Calculated properties

- monoclinic ordered Hf0.5Zr0.5O2 [P21/m, monoclinic]: PBEsol Debye temperature ΘD from the average sound velocity 440.8 K
- tetragonal NaTaSO2 [P4/mmm, tetragonal], (110) biaxial strain, ε = -2%: LDA conduction-band effective mass 0.24 mₑ